{"compound": "Ca4Sb2S", "space_group": "I-42d, #122", "system": "neutral S vacancy defect (VS), periodic cell with 28 atoms", "method": "r2SCAN meta-GGA", "calculated widest gap near the Fermi level [eV]": 0.631, "calculated gap between filled and empty levels [eV]": 0.631}
{"compound": "NaBTiO4", "space_group": "I-4", "system": "Cd substituting for B, 1 in 5", "method": "HSE06 hybrid DFT", "calculated widest gap near the Fermi level [eV]": 5.348, "calculated gap between filled and empty levels [eV]": 0.000, "net spin moment of the cell [μB]": 1, "largest spin moment on one atom [μB]": 0.089}
{"compound": "MgZn5S5Se", "space_group": "R3m, #160", "system": "neutral Zn-on-Se antisite (ZnSe), periodic cell with 48 atoms", "method": "HSE06 hybrid DFT", "remark": "doubtful: the run may have ended in a false, metastable or unconverged electronic or spin state", "calculated widest gap near the Fermi level [eV]": 2.186, "calculated gap between filled and empty levels [eV]": 0.204}
{"compound": "CaPdF4", "space_group": "I4/mcm, #140", "method": "r2SCAN+rVV10", "calculated widest gap near the Fermi level [eV]": 2.418, "calculated gap between filled and empty levels [eV]": 1.482}